Computed values

HSE06 predicts that PdNi2Al (space group P4/mmm, #123) has a cell volume per atom of 12.7 Å3/atom.

PET-OMat-S (machine-learned potential) predicts that KNaSrSn (space group F-43m, #216) has a cell volume per atom of 34.2 Å3/atom.

PBEsol predicts that Mg3CdO4 (space group Pmmm, #47) (+1.5% strain along [100], no Poisson relaxation) has a lowest ω_opt(Γ) (< 0 if imaginary) of 112.4 1/cm, an ε_∞ (isotropic average) of 4.005 and a mean long-wavelength refractive index of 2.001.

PBEsol predicts that Ga3BP3As (space group Amm2) has an average electron effective mass of 0.27 m0.

r²SCAN predicts that Sr2PtPd3 (space group R-3m, #166) has a lowest ω_opt(Γ) (< 0 if imaginary) of 78.51 1/cm.

PBEsol gives GaAlSb2 (space group Pmc21, #26) a v_L (polycrystal) of 4.343 km/s, an isotropic aggregate V_S of 2.460 km/s and a Debye temperature Θ_D from the average sound velocity of 265.6 K.

PBEsol predicts that Ta5Ru (space group C2/m, #12) (remark: without LO-TO splitting) has a maximum zone-center phonon frequency (no LO-TO splitting) of 205 1/cm.

rVV10 gives BeTe (space group P-3m1) a cell volume per atom of 23.9 Å3/atom.